{"compound": "La2NiZnC", "space_group": "P4/mmm", "method": "PET-OMat-S (machine-learned potential)", "enthalpy of formation [eV per atom]": -0.28}
{"compound": "CaAuInGa intermetallic", "space_group": "C2/m", "system": "P = 1.5 GPa", "method": "PET-OMat-S (machine-learned potential)", "remark": "without LO-TO splitting", "highest Γ-point phonon frequency [cm-1]": 193}
{"compound": "cadmium zinc tin oxide CdZnSn2O6", "space_group": "R3", "method": "HISS", "lowest optical phonon frequency at Γ (imaginary shown as negative) [cm-1]": 115.1}
{"compound": "titanium vanadium nitride TiV2N", "space_group": "P4/nmm", "method": "PBEsol+DMFT", "max. long-lived d moment (PM state) [μB]": 0.327, "highest instantaneous on-site magnetic moment of the d electrons [μB]": 1.915, "quasiparticle mass renormalization": 1.339}
{"compound": "rubidium zinc lutetium bromide RbZnLuBr6", "space_group": "P312", "method": "HSE06", "elastic stiffness constant C13 [GPa]": 8.84, "elastic stiffness constant C33 [GPa]": 13.19, "elastic stiffness constant C44 [GPa]": 4.86, "Poisson's ratio (Hill)": 0.320, "speed of sound (longitudinal, polycrystalline) [km s⁻¹]": 2.288, "polycrystalline shear wave velocity [km s⁻¹]": 1.177}
{"compound": "Ta2Nb2Au intermetallic", "space_group": "C2/m", "method": "HSE06", "calculated E_gap [eV]": 0.00}
{"compound": "Zr8In", "space_group": "I4/mmm", "system": "on the lattice of Ti8In", "method": "PBEsol", "remark": "without LO-TO splitting", "highest Γ-point phonon frequency [cm-1]": 256}
{"compound": "In2PdNi intermetallic", "space_group": "P4/mmm", "method": "HISS", "Debye temperature (elastic) [K]": 290.2}
{"compound": "beryllium zinc selenide BeZnSe2", "space_group": "P3m1", "method": "HSE06", "calculated E_gap [eV]": 3.38}
{"compound": "MnCo2Sn4", "space_group": "R-3m", "method": "PBEsol", "lowest optical phonon frequency at Γ (imaginary shown as negative) [cm-1]": 96.19}
{"compound": "lanthanum silver carbide La2AgC", "space_group": "R-3m", "method": "WC", "average DOS within approximately ±0.2 eV of the Fermi level [states/eV per atom]": 0.707, "average electron speed at the Fermi level [10⁵ m/s]": 3.140}
{"compound": "molybdenum vanadium sulfide MoV2S6", "space_group": "R-3", "system": "[11-20] axis strained uniaxially by +0.8%", "method": "HSE06", "calculated E_gap [eV]": 0.00}